Calculated properties

compound; symmetry; system; method; heat of formation [eV/atom]
CuNiSc2; P2_1/m; -; DFT-r2SCAN; -0.36
Ni3CuNaO8; R-3m; treated as non-magnetic; r²SCAN+U; -0.86
BeLiNaS2; P3m1; -; r²SCAN+rVV10; -1.27
NiSi2Sb; P21/m; -; r²SCAN+rVV10; -0.23
Cu8NiTa10F60; Im-3m; -; r²SCAN+U; -2.96
Al2Ni5Co; Amm2; -; DFT-r2SCAN; -0.35
TaAl2ZnS6; Pmc2_1; -; r²SCAN+rVV10; -1.19
YScTe3; Fdd2; -; r²SCAN+rVV10; -1.56
ordered Hf0.5Zr0.5SeS; P2/m; -; r²SCAN+rVV10; -1.68
CaSnN2; R-3m; -; DFT-r2SCAN; -0.60
Hf2Mo; Cmcm; -; DFT-r2SCAN; -0.03
GeRuO3; R-3; -; DFT-r2SCAN; -1.09
CdRu3W3; Cm; -; DFT-r2SCAN; 0.04
FeThSi; I4_1md; -; DFT-r2SCAN; -0.44
BaSiN2; Cmce; -; DFT-r2SCAN; -1.37
WIn2SrTe6; P1; -; DFT-r2SCAN; -0.61
SnTl4S4; C2/m; -; r²SCAN+rVV10; -0.51
V2ZrO6; C2/m; -; r²SCAN+U; -2.86
ScMoO3; R-3; -; r²SCAN+U; -2.91
InGeTe3; R-3; -; r²SCAN+rVV10; -0.27
Mn2As; P4/nmm; -; r²SCAN+rVV10; -0.38
AgCa4O5; C2/m; -; DFT-r2SCAN; -2.60
Sn2CaSe4F2; P-3m1; -; DFT-r2SCAN; -1.69
Be2SiON2; I-4m2; -; DFT-r2SCAN; -1.90